Computed values

[r²SCAN] RbIn4 (I4/mmm): Bader volume averaged over Rb sites = 27.7 Å³, Bader volume averaged over In sites = 31.8 Å³
[r²SCAN] ZnGa12Al6 (R-3): DOS at EF = 0.34 per eV per atom